Fr2Al2Sb3 in C2/m was studied in r2SCAN+rVV10, where its nearest-neighbour Al–Sb distance equals 2.71 Å and its nearest-neighbour Fr–Sb distance equals 3.74 Å.
Within r2SCAN+rVV10, Ba5AuAs in P21/m is found to have a nearest-neighbour Ba–As distance of 3.20 Å and a nearest-neighbour Ba–Au distance of 3.22 Å.
Within r2SCAN+rVV10, BaB2S4 in R-3 is found to have an electron DOS effective mass of 4.8 m₀, an effective conduction band density of states (300 K) of 2.6e+20 cm^-3, an energy distance from the lowest conduction band to the next of 0.00 eV, an effective mass (holes) of 2.0 m₀, a m_h* (DOS) of 6.1 m₀ and an effective density of states in the valence band at 300 K of 3.8e+20 cm^-3.
Within r2SCAN, Sr2NiCu3Ge4 in P-4m2 is found to have an elastic modulus c11 of 143 GPa, an elastic modulus c12 of 39.6 GPa, an elastic modulus c13 of 61.8 GPa, an elastic modulus c33 of 130 GPa, an elastic modulus c44 of 41.7 GPa and an elastic modulus c66 of 34.3 GPa.
Nb2CAs MAX phase in P63/mmc was studied in r2SCAN, where its main component V_zz of the EFG tensor at As equals -4.58 ×10²¹ V/m², its η_Q(As) equals 0.00, its magnitude of the As quadrupole coupling constant equals 34.4 MHz and its highest nuclear quadrupole resonance frequency of arsenic equals 17.2 MHz.
KTlTaCl6 in P-31c was studied in r2SCAN+rVV10, where its μ_Ta equals 0.55 μB.
Within r2SCAN, SrY2Ir2 in I4/mmm is found to have an elastic modulus c11 of 108 GPa, an elastic modulus c12 of 59.6 GPa, an elastic modulus c13 of 65.9 GPa, an elastic modulus c33 of 156 GPa, an elastic modulus c44 of 19.8 GPa and an elastic modulus c66 of 44.8 GPa.
Nb5V2Mo4 in C2/m was studied in r2SCAN, where its elastic modulus c11 equals 305 GPa, its elastic modulus c12 equals 141 GPa, its elastic modulus c13 equals 155 GPa, its elastic modulus c22 equals 346 GPa, its elastic modulus c23 equals 146 GPa and its elastic modulus c33 equals 333 GPa.
LaScSn in I4/mmm was studied in r2SCAN, where its reflectance at 450 nm equals 42 %, its reflectance at 550 nm equals 46 %, its reflectance at 633 nm equals 49 % and its reflectance at 650 nm equals 50 %.
C11H7N5 in Cc was studied in r2SCAN+rVV10 shifted to the HSE06 gap, where its E_onset (direct absorption, α = 1/μm) equals 3.78 eV, its calculated onset energy in excess of the band gap E_g equals 0.07 eV, its E_onset (direct absorption, α = 10/μm) equals 3.79 eV, its optical absorption coefficient for vertical transitions at a wavelength of 589 nm equals 0.00 per μm and its ideal solar cell efficiency η (thickness L = 0.5 μm, direct absorption) equals 0.3 %.
Sr5W2N7 in P-1 was studied in r2SCAN, where its modulus of rigidity equals 35.2 GPa, its tensile modulus equals 91.2 GPa, its Poisson ratio equals 0.30, its crystal density equals 5.94 g/cc, its bulk modulus B equals 71.5 GPa and its A_U equals 0.58.
Within r2SCAN, Mo2Mn3Fe in P63/mmc (remark: metallic, and in good metals electrons carry most of the heat) is found to have a ratio of bulk modulus to shear modulus of 1.49, a longitudinal speed of sound of 5.86 km/s, a transverse speed of sound of 3.49 km/s, an average sound velocity of 3.86 km/s, a Debye temperature of 490 K and a minimum phonon thermal conductivity of 1.3 W/mK.